Computed values

Compound & Symmetry & Case & experiment & Theory & Result \\
\hline
AlB7P6As2 & P3m1 & - & - & GFN1-xTB (tight binding) & electronic density of states near the Fermi level (within about 0.4 eV) 0.128 states/eV per atom \\
WMoRu5Ir & C2 & - & - & r2SCAN & electronic density of states near the Fermi level (within about 0.4 eV) 0.814 states/eV per atom; total energy with respect to the Amm2-ordered phase 0.395 meV/atom \\
ordered CdS$_{0.6}$Se$_{0.4}$ & Immm, orthorhombic & strained +2.25% in shear between [001] and [100] & - & HSE06 & mean nearest-neighbour distance 2.715 Å; shortest bond length from Cd to its first coordination sphere 2.692 Å; longest Cd–X distance (X = first-shell neighbor) 2.901 Å \\
NaAlW$_{2}$O$_{8}$ (sodium aluminum tungstate) & P-3m1, trigonal & - & - & AM05 & calculated band gap 4.49 eV \\
Cd3HgTe4 & Fmm2 & +1.5% uniaxial strain along [110] & Cd0.75Hg0.25Te (alloy, F-43m): optical gap = 1.03 eV (film, electrodeposited, annealed at 300 C, optical absorption) & evGW0@r2SCAN & calculated minimum direct band gap 1.050 eV \\
GdAuOS & Cmme, orthorhombic & - & - & mBEEF & calculated band gap 0.65 eV \\
CdAt$_{2}$ & I-42d, tetragonal & - & - & HISS & calculated band gap 2.77 eV \\
Sr2BiSbO4BrCl & Pm & - & - & MGGAC & hole effective mass (harmonic mean over directions) 1.548 m₀ \\